BEEF-vdW gives the (100) surface plane of tetragonal WCoPt2 [#139] (5.7 Å film) (remark: doubtful) a density of states within about 0.2 eV of the Fermi level of 1.025 states/eV per atom and a spin polarisation near the Fermi level of -27.75 %. HSE06 gives a nickel substitutional on tungsten (Ni_W) in delta-WN (1 in 18) a density of states within about 0.4 eV of the Fermi level of 0.330 states/eV per atom.